First-principles data

formula & space group & system & method & result \\
\hline
ZnGaSnSb3 & Cm & - & r2SCAN+rVV10 & density 5.68 g/cm^3; decomposition energy ΔE_d (compound minus competing phases) 7 meV per atom; cohesive energy 2.88 eV atom⁻¹ \\
CdNbOF5·4H2O & P21 & - & r2SCAN+U+rVV10 & E_form -1.9 eV atom⁻¹ \\
Sr3TiVO7 & I4mm & - & r2SCAN+U & density 5.13 g/cm^3; decomposition energy ΔE_d (compound minus competing phases) 4 meV per atom \\
YMoO3 & Pnma & - & r2SCAN+U+rVV10 & maximum magnetic moment on an individual atom 1.66 Bohr magnetons; saturation magnetic polarisation J_s 0.00 T; energy by which FM order is favored over the best competing order -64 meV per magnetic atom \\
ScHfN2 & C2/m & - & r2SCAN & E_form -2.1 eV atom⁻¹ \\
CePd7Au4 & P-1 & (001) surface & RPBE & work function φ 4.8 eV \\
YZr2N3 & I4/mmm & (110) surface & r2SCAN & r2SCAN molecular adsorption energy of H2O -0.72 eV \\
C14 ZrAl2 & P63/mmc & (10-13) facet & r2SCAN & surface energy per unit area 1.8 J m⁻² \\
Si28BC3 & I-43m & - & B3LYP & density 2.42 g/cm^3; decomposition energy ΔE_d (compound minus competing phases) 240 meV per atom \\
Ba4In6O13 & Iba2 & - & HSE06 & smallest HSE06 direct gap between the first and second conduction bands near the band edge (up to 5 eV) 1.53 eV \\
NpSn3 & Pm-3m & - & r2SCAN & net magnetization 0.0 Bohr magnetons per atom \\
HgXe7I8F56 & C2/m & (100) facet & r2SCAN+rVV10 & surface energy per unit area 0.2 J m⁻² \\